With r2SCAN, we obtain for the (101) surface of RbFe3Te3 (P21/m) a work function φ of 4.01 eV. With r²SCAN, for the best-conducting or the mean polarisation, we obtain for PaMn2 (I4/mmm) (remark: above a zero of ε1 at 0.39 eV that is too damped to count) a first plasmon energy E<sub>p</sub> (best-conducting or mean polarisation) of 14.42 eV. With HSE06, we obtain for Ca<sub>2</sub>RuC<sub>6</sub> (R-3m) a formation enthalpy of 0.28 eV per atom. Calculations on Nb<sub>6</sub>PtAs (Pm-3) with r²SCAN+rVV10 yield a V/N of 17.0 Å³ per atom. Calculations on ordered In<sub>0.2</sub>Al<sub>0.8</sub>As (P2<sub>1</sub>) with r²SCAN+rVV10 yield a mass per unit volume of 4.19 g cm⁻³, a decomposition energy (negative if stable) of 6 meV/atom and a cohesive energy of 3.84 eV per atom. With HSE06, we obtain for NaAlGeO4 (Pnma) a calculated direct gap E<sub>g</sub>^dir of 5.20 eV and a mass per unit volume of 4.68 g cm⁻³. Calculations on delta-LiAlO<sub>2</sub> with r2SCAN yield a static dielectric constant κ of 14.3. Calculations on Cs2GeCl4 (Pnma) with r²SCAN+rVV10 yield a calculated band-gap energy of 2.26 eV.